Computed values

Experiment gives BiOBr (P4/nmm) a smallest direct gap of 3.0 eV (293 K, optical absorption) and a band gap of 2.77 eV. HSE06 predicts that tetragonal bismuth oxybromide has a theoretical smallest valence-to-conduction band separation at the same k-point of 3.30 eV, a theoretical band gap with SOC of 2.69 eV and a theoretical SOC-corrected minimum direct gap of 2.88 eV.